Simulation summary

When hydrogen on an interstitial interface site of a Ti$_5$Si$_3$(0001) film on Si(111) (1.95 × 10¹⁴ atoms per square centimeter) is calculated with r2SCAN (remark: an idealized interface; this method failed its lab check), the Schottky barrier height for electrons is 0.46 eV and the barrier height for hole injection from the contact is 0.32 eV.
When TiAl on ZnTe(001) is calculated with r2SCAN with HSE06 band edges (remark: this method failed a lab check: a barrier's change between two contacts on one III–V crystal; this method failed a lab check: a barrier's change between two nitrides or other such compounds on Si or Ge), the electron injection barrier is 1.30 eV and the hole injection barrier is 0.66 eV.
When GdSi in contact with Si(110), with interfacial Se is calculated with r2SCAN with HSE06 band edges (remark: this method failed its lab check; 4f levels left out), the electron injection barrier is 0.47 eV and the hole injection barrier is 0.65 eV.
We ran r2SCAN with hybrid band edges on 1L-WSe$_2$ covered by Hf$_2$Sc$_2$O$_7$ (remark: a learned potential made the glass; this method failed its lab check) and found that its ΔE$_c$ (Hf$_2$Sc$_2$O$_7$ relative to WSe$_2$) is 2.032 eV and its ΔE$_v$ (barrier for holes) is 2.284 eV.
We ran r2SCAN with HSE06 band edges on W2B on Si(111) (remark: this method failed its lab check) and found that its electron injection barrier is 0.47 eV and its hole injection barrier is 0.65 eV.
We ran r2SCAN with hybrid band edges on SiGe covered by MgO$_{0.86}$N$_{0.1}$ (remark: a learned potential made the glass; this method failed its lab check) and found that its ΔE$_c$ (MgO0.86N0.1 relative to SiGe) is 1.463 eV and its ΔE$_v$ (barrier for holes) is 1.841 eV.
When WSi$_2$(110)/Si(111) interface with Al substituted for Si (1.95 × 10¹⁴ atoms per square centimeter) is calculated with HSE06 (remark: an idealized interface; the same calculation in r2SCAN failed its lab check), the Schottky barrier height for electrons is 0.69 eV and the barrier height for hole injection from the contact is 0.47 eV.
When the CuZn(110)/1L-MoTe$_2$ contact is calculated with r2SCAN+rVV10 with HSE06 band edges (remark: this method failed a lab check: a barrier's change between two contacts, against spectra), the electron injection barrier is 0.512 eV and the hole injection barrier is 0.864 eV.
We ran r2SCAN with HSE06 band edges on ZrRu in contact with α-Ga$_2$O$_3$(0001) (remark: this method failed its lab check) and found that its electron injection barrier is 0.04 eV and its hole injection barrier is 4.58 eV.
When the ZrN(100)/1L-HfSe$_2$ contact is calculated with r2SCAN+rVV10 with HSE06 band edges (remark: this method failed a lab check: a barrier's change between two contacts, against spectra), the electron injection barrier is 0.135 eV and the hole injection barrier is 1.001 eV.
When NbO in contact with Si(111) is calculated with r2SCAN with HSE06 band edges (remark: this method failed its lab check), the electron injection barrier is 0.27 eV and the hole injection barrier is 0.85 eV.
We ran r2SCAN with HSE06 band edges on Pt$_2$Sn$_3$ in contact with SiGe(110) (remark: this method failed its lab check) and found that its electron injection barrier is 0.85 eV and its hole injection barrier is 0.18 eV.